Computed values

According to DFT-r2SCAN, Cl on Se's site next to N on Se's site in 2H-WSe2 (P63/mmc) (2H polytype, at the measured lattice, charge 0, C3v symmetry, atom: the defect's Cl, with 3 W and 1 N as neighbours) has an on-site force constant (stiffest axis, with all other atoms held) of 9.89 eV/Å², an on-site force constant (middle axis, with all other atoms held) of 5.77 eV/Å² and an on-site force constant (softest axis, with all other atoms held) of 5.76 eV/Å².

According to DFT-r2SCAN, nitrogen replacing oxygen paired with nitrogen replacing oxygen in cubic Y2O3 (charge +3, C1 symmetry, atom: one of the defect's two N, with 1 N and 3 Y as neighbours) has an on-site force constant (stiffest axis, with all other atoms held) of 91.4 eV/Å², an on-site force constant (middle axis, with all other atoms held) of 6.24 eV/Å² and an on-site force constant (softest axis, with all other atoms held) of 1.29 eV/Å².

According to DFT-r2SCAN, the oxygen vacancy paired with silicon replacing hafnium in HfZrO4 (Pc, No. 7) (polar orthorhombic phase, Hf and Zr in alternate (001) planes, charge +2, at a 3-fold site of O, C1 symmetry, atom: the defect's Si, with 4 O as neighbours) has an on-site force constant (stiffest axis, with all other atoms held) of 36.9 eV/Å², an on-site force constant (middle axis, with all other atoms held) of 34.9 eV/Å² and an on-site force constant (softest axis, with all other atoms held) of 29.2 eV/Å².

At the DFT-r2SCAN level, S on O's site next to interstitial F in alpha-quartz SiO2 (P3221) (charge +1, C1 symmetry, atom: the defect's S, with 1 F and 2 Si as neighbours) shows an on-site force constant (stiffest axis, with all other atoms held) of 27.3 eV/Å², an on-site force constant (middle axis, with all other atoms held) of 18.9 eV/Å² and an on-site force constant (softest axis, with all other atoms held) of 10.5 eV/Å².

According to DFT-r2SCAN, a hydrogen interstitial paired with interstitial fluorine in fluorite CaF2 (charge 0, C3v symmetry, atom: the defect's H, with 1 F and 3 Ca as neighbours) has an on-site force constant (stiffest axis, with all other atoms held) of 23.9 eV/Å², an on-site force constant (middle axis, with all other atoms held) of 4.89 eV/Å², an on-site force constant (softest axis, with all other atoms held) of 4.88 eV/Å² and a harmonic zero-point energy with H less that with D of 86 meV.

At the DFT-r2SCAN level, titanium replacing molybdenum paired with nitrogen replacing sulfur in 2H-MoS2 (2H polytype, at the measured lattice, charge -1, Cs symmetry, atom: the defect's N, with 1 Ti and 2 Mo as neighbours) shows an on-site force constant (stiffest axis, with all other atoms held) of 18.2 eV/Å², an on-site force constant (middle axis, with all other atoms held) of 14.6 eV/Å² and an on-site force constant (softest axis, with all other atoms held) of 13.1 eV/Å².

According to DFT-r2SCAN, carbon replacing aluminum paired with carbon replacing aluminum in corundum (Al2O3) (charge +4, Ci symmetry, atom: the other of the defect's two C, with 3 O as neighbours) has an on-site force constant (stiffest axis, with all other atoms held) of 74.5 eV/Å², an on-site force constant (middle axis, with all other atoms held) of 58.9 eV/Å² and an on-site force constant (softest axis, with all other atoms held) of 24.1 eV/Å².

At the DFT-r2SCAN level, a nitrogen interstitial paired with a silicon antisite on the carbon site in 4H-SiC (P6_3mc, No. 186) (4H polytype, charge +1, C1 symmetry, atom: the defect's N, with 3 Si as neighbours) shows an on-site force constant (stiffest axis, with all other atoms held) of 54.5 eV/Å², an on-site force constant (middle axis, with all other atoms held) of 29.5 eV/Å² and an on-site force constant (softest axis, with all other atoms held) of 6.18 eV/Å².